DFT results

compound, symmetry, case, functional, result
La4PdAg3, "P4/mmm, tetragonal", "Pt_Ag (14-fold site), sublattice concentration 1/12", r2SCAN, ΔE_sub -1.9 eV
SrCaN4, C2, "Eu substituting for Sr, 1 in 4", PET-OMat-S (machine-learned potential), ΔE_sub -0.4 eV
Hf3TaN4, "Pmm2, orthorhombic", -, r2SCAN, electronic DOS in a window of about ±0.4 eV centered on the Fermi energy 0.308 states/eV per atom
V4SnC2Se (11-20), "P-6m2, hexagonal", slab thickness = 4.6 Å, rev-vdW-DF2, electronic DOS in a window of about ±0.2 eV centered on the Fermi energy 0.646 states/eV per atom